rSCAN run on Ca₃HfMn₂O₉ (space group No. 164), in the Sr₃HfMn₂O₉ lattice finished: calculated energy band gap = 1.99 eV
rSCAN run on Rb₂MnI₄ (space group No. 139) (remark: not the ground state) finished: magnetic moment per atom = 0.71 Bohr magnetons per atom